DFT results

* the aqueous cleavage of the Si-N bond of Si(NH2)3-N(CH3)SiH3 (a cluster model of SiCN) by water, 3 further explicit waters, in pure water, associative path: ωB97M-V/C-PCM//B3LYP-D4 (remark: this method missed its lab check) ΔG(INT3, adduct) vs. separated reactants at 25 °C 72.8 kJ mol⁻¹, TS4 Gibbs energy ΔG referenced to the separate reactants at 25 °C (Si–N bond rupture) 81.4 kJ mol⁻¹, G_rel of the product complex (25 °C, reference: infinitely separated reactants) -32.8 kJ mol⁻¹
* F⁻ formation from gaseous RuO₂F by electron-induced ion-pair dissociation, leaving RuO₂⁺: CCSD(T)//ωB97X-D3(BJ) (remark: not checked against measurements; some of this molecule's thresholds have a large triples correction) thermodynamic threshold energy at 0 K 10.62 eV
* bare TiSi₂ (001) substrate (C54 phase), surface Ti atom (bonded to H and 8 Si, and to C of the adsorbate; 0.1 Å above the adsorbate-free surface's top heavy atom) beside intact adsorbed GaMe3, θ = 0.64 nm⁻²: r2SCAN ΔSCF on r2SCAN+rVV10 geometries (remark: its lab check passed, but had no case like this; the thin slab distorts; the surface is metastable, as it has a lower form; at best metastable, as a reacted form is lower) ΔEB(Ti 2p3/2) relative to the substrate line 0.67 eV, initial-state contribution to the Ti 2p3/2 core-level shift relative to the substrate peak 1.04 eV, Ti 2p3/2 final-state shift vs. the substrate line -0.37 eV
* the gas-phase reaction CH3C(O)OH + SiCl(OSiH3)3 → HCl + Si(OSiH3)3(OC(O)(CH3)), second reactant: a molecular model of a chloride; surface modeled: silica: ωB97X-D3(BJ) length of the reacting H–O bond in the first reactant 0.97 Å, H-O Mayer BO (reacting bond, reactant 1) 0.95, R_Si–Cl (reacting bond in reactant 2) 2.06 Å, Mayer bond order (MBO) of the reactive Si–Cl bond in the second reactant 1.12, Hirshfeld partial charge on Si at the reaction site of the second reactant 0.57 e
* 2×1-reconstructed (100) face of germanium with one hydrogen atom chemisorbed on every dimer atom, band of the antisymmetric C-H stretch of CH3 bonded to N (the lower in wavenumber of 2 such; 9 modes per cell) at the reacting site after the step Ge-H* + Hf(NMe2)4 → Ge-Hf(NMe2)3* + HNMe2, cell area 1.3 nm²: DFT (PBEsol) (remark: the product may have lower forms) bond length averaged over the stretching bonds 1.112 Å
* pair of neutral Y and Rh atoms in vacuum, vs. Ecm, classical scattering on the repulsive part of V(r), lowest state found: scalar-relativistic LDA (remark: not checked against measurements) σm at 100 eV 4.39 Å², σm at 300 eV 2.97 Å², σm at 1000 eV 1.73 Å², σm at 3000 eV 0.912 Å²
* one Cr atom on a free-standing octahedral (1T) PtS₂ monolayer missing one S atom from its upper face, binding site reached from above, in-plane periodic sheet, 47 atoms per cell excluding the adatom: r2SCAN+rVV10 HOMO energy referenced to vacuum at the atom-bearing face -5.70 eV, ε_LUMO relative to E_vac on the atom's side -5.44 eV
* SiH3Cl adsorbed on Ni/Si-terminated NiSi(010) (axes b < a < c): RPBE//rev-vdW-DF2 (remark: the same calculation in rev-vdW-DF2 missed its lab check; some starts fell apart, so it may be short-lived) adsorption energy ΔE_ads (exothermic negative) -0.22 eV, ΔEf (vs. SiH₄(g), HCl(g), H₂(g)) -0.90 eV
* gaseous tetrakis(tert-butoxo)titanium (Ti(OtBu)4), Ti atom (bonded to 4 O), free molecule: r2SCAN on r2SCAN+rVV10 geometries Ti Bader charge (ground state) 2.23 e, Bader charge of Ti with the core hole (hole charge included) 2.02 e
* alpha-Al₂O₃ (space group R-3c), V_Al, charge +3, spin 2, about C1 symmetry, nucleus: O with 4 Al at 1.88 to 2.03 Å, 2.47 Å from the atom with the most spin: r2SCAN on HSE06 geometries (remark: a lower, rearranged state exists; the state is in doubt; the ground state is unsure; in a test radical the isotropic part was over 25% off the all-electron value) isotropic ¹⁷O hyperfine constant A_iso -7.51 MHz, axial component of the ¹⁷O hyperfine tensor, (A∥ − A_iso)/2 -7.70 MHz
* Si-O hydrolysis step in acidic wet etching of SiO₂ (modeled by the SiF₃-OSi(OSiH₃)₃ cluster) with aqueous H₃O⁺, extra explicit waters: 3, etchant: 1 M, mechanism: associative: PBE0-D3(BJ)/SMD//B3LYP-D4 (remark: this method missed its lab check; probably too high, as the hydronium must stay beside the bond) Gibbs free energy barrier at 25 °C (largest rise from the reactants or any preceding minimum) 67.9 kJ mol⁻¹, log10 of the Eyring rate constant per bond (s⁻¹) at 25 °C and 1 M etchant 0.9
* bare amorphous InGaZnO4, reaction AlMe3 → AlMe2* + Me* (dissociative adsorption), 1.16 nm² cell: r2SCAN+rVV10 (remark: one patch of a glass that a learned potential made) top of the slab's occupied states referenced to vacuum before the step -7.24 eV, lowest unoccupied energy level of the starting slab with respect to vacuum -5.32 eV, change in the cell's outward dipole (with the products adsorbed, from the surface before the step) 0.13 e Å